Within r2SCAN, a Ga atom (bonded to 4 O at 1.83 to 1.87 Å) (the highest in coupling of 3 such) in amorphous gallium-zinc oxide (2:1 Ga:Zn) (defect-free, melt-quenched sample 4) (remark: such values missed their lab check; a learned potential made the glass) is found to have a C_Q(⁷¹Ga) of 14.6 MHz and a η (EFG) of 0.38.
The Al-Li pair (Al<sub>Ga</sub>–Li<sub>Zn</sub>) in IGZO (InGaZnO<sub>4</sub>) [No. 10] (ordered-cation model, N↑ − N↓ equivalent to 1 μB at q = 0 and 0 μB at q = -1) was studied in HISS + one-dimensional multiphonon theory with HSE06 coupling (remark: the pair isn't bound at some charges; such values missed their lab check badly, and real capture can be far faster), where its direct NMP electron capture cross section, 300 K, charge state 0 equals 2.2e-21 cm².
Within ωB97X-D3(BJ), the transition state of the gas-phase oxidative addition Rh(C2H4)2(acac) + PH3 → RhH(C2H4)2(acac)(PH2) (singlet path; acac: acetylacetonate) is found to have an imag. freq. (abs. value) of 389 cm-1 and a Hirshfeld partial charge summed over the first reactant's atoms of 0.11 e.
Within rev-vdW-DF2 with HSE06 band edges, substitutional Mg on the Si site (Mg<sub>Si</sub>) in zirconium silicate (ZrSiO<sub>4</sub>) [No. 141] (Δμ<sub>i</sub> = 0 for all elements, relative to the elemental phases) (remark: not converged with the cell's size; not checked against measurements) is found to have a ΔH<sub>f</sub> (E<sub>F</sub> = E<sub>VBM</sub> + E<sub>g</sub>/2) of 3.56 eV and an energetically most favorable charge state, Fermi level halfway between VBM and CBM of -2 e.
A Mn interstitial defect (Mn<sub>i</sub>) in wurtzite cadmium sulfide was studied in r2SCAN+rVV10, where its Bader charge on Mn for defect charge state q = +2 equals 1.23 e and its Bader charge on Mn for defect charge state q = +1 equals 0.82 e.
Within r2SCAN on HSE06 geometries, the Mg-H pair (Mg<sub>B</sub>–H<sub>i</sub>) in boron nitride (BN) [No. 216] (charge -1, spin 1/2, about C3v symmetry, nucleus: N with 4 B at 1.54 to 1.61 Å, 1.83 Å from the atom with the most spin, mean of 3 alike) (remark: this charge is never the stable one; in a test radical the isotropic part was over 25% off the all-electron value) is found to have an a<sub>iso</sub>(¹⁴N) of 24.9 MHz and an axial part b of the ¹⁴N hyperfine interaction (A∥ = a<sub>iso</sub> + 2b) of 3.15 MHz.
Within transition-state theory on r2SCAN+rVV10, one Sb adatom on H/Si(100)-(2×1) with H–Si–Si–H dimers (remark: this method missed its lab check on barriers; the search for paths was incomplete; a lower route may have been missed) is found to have an adatom hop rate per path along the easy diffusion direction at 25 °C of 4.8e-21 s⁻¹, an adatom hop rate per path along the easy diffusion direction at 100 °C of 2.2e-14 s⁻¹, an adatom hop rate per path along the easy diffusion direction at 250 °C of 8.9e-07 s⁻¹ and an adatom hop rate per path along the easy diffusion direction at 400 °C of 0.015 s⁻¹.
Within harmonic transition-state theory on optB88-vdW//rev-vdW-DF2, the reaction Hf(CH3)2Cp2* → Hf(CH3)2(Cp)* + (Cp)* on Si-terminated HfSi(210) (axes b < c < a) (remark: the same calculation in rev-vdW-DF2 missed its lab check on barriers; DFT didn't follow the whole path) is found to have a log10 k<sub>f</sub>(200 °C) in s⁻¹ of -0.3, a log10 k<sub>f</sub>(300 °C) in s⁻¹ of 1.9, a log10 k<sub>f</sub>(400 °C) in s⁻¹ of 3.4, a log10 of the backward rate constant in site⁻¹ s⁻¹ at 300 °C and unit coverages of -7.3 and a log10 of the reactive uptake coefficient per gas-surface collision at T = 300 °C of -4.7.
Within r2SCAN, missing O atom with N added, near the boundary of amorphous HfO<sub>2</sub> on amorphous InGa<sub>3</sub>Zn<sub>2</sub>O<sub>8</sub> (z = 1.4 Å into amorphous InGa<sub>3</sub>Zn<sub>2</sub>O<sub>8</sub>, with z = 0 at interface 1) (remark: one site in one model; includes a wider rearrangement of the stack; a lower state of another sort isn't counted; a lower structure may be missing; not checked against measurements) is found to have an E<sub>b</sub>(N) at E<sub>F</sub> = E<sub>C</sub> of a-InGa<sub>3</sub>Zn<sub>2</sub>O<sub>8</sub> (vs. free N atom, E<sub>b</sub> > 0 means bound) of 2.42 eV.
the aqueous oxidation of the Si-Si bond of Si(SiH3)(OH)2-SiH3 (a cluster model of silicon) by Br2 (3 further explicit waters, etchant at 1 mol/L, one-step oxidation) was studied in ωB97M-V/SMD//B3LYP-D4 (remark: this method missed its lab check; the change with temperature is unreliable), where its largest free energy barrier at 80 °C measured from the reactants or any preceding minimum equals 81.7 kJ mol⁻¹ and its log10 k (Eyring, per bond, k in s⁻¹, 80 °C, 1 M etchant) equals 0.8.
single Ta atom on free-standing ML 1T-SnS<sub>2</sub> with a top-bottom S vacancy pair at the shortest possible separation (activated state for permeation through the membrane) was studied in r2SCAN+rVV10, where its distance from the sheet's mid-plane equals 1.28 angstrom and its Hirshfeld-partitioned spin magnetization on Ta equals 0.29 μB.
the aqueous conversion of [Ga(C3H4N2)2(OH)(H2O)3]²⁺ (octahedral, singlet, ligand bound by 2 ring N, protonated at ring N ×2) to [Ga(C3H4N2)2(OH)(H2O)]²⁺ (tetrahedral, singlet, ligand bound by 2 ring N, protonated at ring N ×2) (balanced by liquid water; ligand, in any protonation state: imidazole) was studied in LC-ωPBE-D3(BJ)/SMD//B3LYP-D4 with no outer waters (remark: not checked against measurements), where its standard Gibbs energy change at 25 °C equals -1.2 kJ mol⁻¹.
Within RPBE//rev-vdW-DF2, the decomposition of surface-bound H<sub>2</sub>O<sub>2</sub> to surface-bound OOH and H on Ir(111) with 7.8 coadsorbed CO per nm² (1.03 nm² of surface per periodic cell) (remark: the layer rearranges into a higher form than its reference, and a lower one may exist; any barrier to entering the layer is left out) is found to have an apparent activation barrier, referenced to the gas-phase reactant of 1.21 eV.
The etch step *OH + *OH → *O + H2O(g) (H2O forming from OH and a neighbouring OH; once the site has reacted with 2 HBr) on clean (101) face of anatase-phase TiO<sub>2</sub> (computational cell spanning 1.16 nm² in the surface plane) was studied in HSE06-D3(BJ)//r2SCAN+rVV10 (remark: not checked against measurements; the initial surface may have a lower form), where its reaction barrier equals 0.93 eV and its activation energy of the reverse reaction starting from the adsorbed products equals 0.41 eV.
Within PBEsol, tetragonal (P42/nmc) HfO2 with N on 1.56% of the anion sites and H on 1.56% of the anion sites (stress-free, Hf32O62NH cell) (remark: not checked against measurements) is found to have a smallest pseudocubic lattice constant of 5.046 angstrom, an intermediate edge length of the pseudocubic cell of 5.046 angstrom and a pseudocubic long-axis length of 5.158 angstrom.
An O atom (bonded to 1 Ga and 2 Zn; 3.42 Å from the defect) at an O vacancy with one H 3.9 Å away (charge -1; as H on metal; the missing O was bonded to 3 Ga; the metals nearest to the vacant site are Ga at 1.3 Å, Ga at 1.5 Å, Zn at 1.8 Å, Zn at 3.2 Å and Zn at 3.3 Å) in amorphous gallium-zinc oxide (1:1 Ga:Zn) was studied in HSE06 on r2SCAN geometries (remark: such values missed their lab check; a learned potential made the glass; metals trap two of the electrons), where its ¹⁷O quadrupole coupling constant (C_Q) equals 4.01 MHz.